First-principles data

formula, case, theory, d_min(Si–Si) [angstrom], d_max(Si–Si) [angstrom], silicon–carbon bond distance to the adsorbate [angstrom]
clean Si(100)-p(2×2) with buckled dimers, "surface Si atom (bonded to 3 Si, and to C of the adsorbate; 0.4 Å below the adsorbate-free surface's top heavy atom; one of 2 alike) beside intact adsorbed C2H2, adsorption density 0.85 nm⁻²", r2SCAN+rVV10, 2.35, 2.36, 1.90